First-principles data

Calculations on the (Cl_O–F_O) defect complex in α-Al2O3 (R-3c) (charge +1, spin 1/2, about C1 symmetry, nucleus: O with 4 Al at 1.77 to 2.20 Å, 2.2 Å from the atom with the most spin) with HSE06 (remark: this charge is never the stable one) yield a smallest-magnitude principal value of the ¹⁷O hyperfine tensor of -123 MHz, a ¹⁷O A-tensor eigenvalue of intermediate magnitude of -123 MHz, a ¹⁷O principal hyperfine coupling constant (largest in magnitude) of -164 MHz and a core correction A_1c to the ¹⁷O Fermi-contact hyperfine coupling of 8.75 MHz.

With HSE06, we obtain for the (F_O–Sc_Hf) defect complex in HfO2 (Pca21) (charge +1, spin 1/2, on the O site with 3 Hf at a mean 2.10 Å, about C1 symmetry, nucleus: O with 3 Hf at 2.06 to 2.14 Å, 2.67 Å from the atom with the most spin) (remark: a lower, rearranged state exists; the electron may be partly the host's own) a smallest-magnitude principal value of the ¹⁷O hyperfine tensor of 1.26 MHz, a ¹⁷O A-tensor eigenvalue of intermediate magnitude of 1.48 MHz, a ¹⁷O principal hyperfine coupling constant (largest in magnitude) of -19.5 MHz and a core correction A_1c to the ¹⁷O Fermi-contact hyperfine coupling of 5.65 MHz.